First-principles data

WGeSi (Cmmm), (100) surface, 9.3 Å film | DFT-PBE | E_vac − E_F 4.42 eV
CrTiN2 (P4/mmm) | PET-OMat-S (machine-learned potential) | softest optical mode frequency at q = 0 (negative if unstable) 82.70 cm^-1
Al3Ga4Sb7 (R3m), neutral Sb vacancy (V_Sb) (site 3 of 7), 42-atom host supercell, chemical potentials taken from the elemental phases | DFT-r2SCAN | formation enthalpy 3.82 eV
NiPdSi2 (010) (P21/m), 5.1 Å thick film | MACE-MPA-0 (machine-learned potential) | E_surf 1.51 J/m²
HfTiC2 (R-3m) | DFT-PBE | unit-cell parameter a 3.192 Å | c 15.56 Å
B1 cadmium monoxide, neutral O vacancy (V_O), oxygen-rich, 32 atoms/cell | DFT-r2SCAN | formation enthalpy 3.31 eV
SnOS (001) (P213), 5.7 Å thick film | DFT-PBEsol | computed bandgap energy 0.53 eV
α-divanadium pentoxide (Pmmn), 2D sheet, layer count 2 | DFT-HSE06 | electron affinity (EA) 6.45 eV [expt.: V2O5 (Pmmn): electron affinity = 6.46 eV]
ordered Si0.875Ge0.125 (P-43m), Ga-for-Ge substitution (Ga_Ge), 1-in-4 replacement | WC (remark: doubtful: it includes the strain energy of another functional's geometry) | energy of substitution 0.50 eV
niobium(III) nitride (110) (I41md), 7.1 Å thick film | DFT-PBEsol | mean distance to the closest neighbouring atom 2.125 Å | slab thickness d between the centres of the outermost atoms 5.994 Å | shortest interatomic distance 2.086 Å
delta-WN (P-6m2), neutral W vacancy, 36-atom cell, W-rich | PET-OMat-S (machine-learned potential) | formation enthalpy -2.21 eV
SbGaSe2Te (R3m), 2D sheet, 1L nanosheet | DFT-r2SCAN (remark: doubtful) | ionisation energy 4.50 eV
ScGeSbSe4 (Cm) | rev-vdW-DF2 | unit-cell parameter a 6.780 Å | cell length b 3.914 Å | c 13.30 Å | density 5.301 g cm⁻³ | mean distance to the closest neighbouring atom 2.704 Å | mean bond length at the Se site for 3-fold coordination 2.714 Å
WNbO4 (100) (Cmmm), 10.5 Å thick film | DFT-r2SCAN | E_vac − E_F 4.63 eV
Si4GeSn3 (P2), As substituting for Sn (next to 2 Si and 2 Sn), 1 in 12 | DFT (LDA) (remark: doubtful) | N(E) within ~0.4 eV of E_F 0.136 states/eV per atom
metallic silver (111), 12.0 Å thick film | DFT-PBEsol (remark: doubtful: it includes the strain energy of another functional's geometry) | E_surf 0.99 J/m² [expt.: Ag (Fm-3m): mean surface energy = 1.14 J/m² (crystal-vapor)]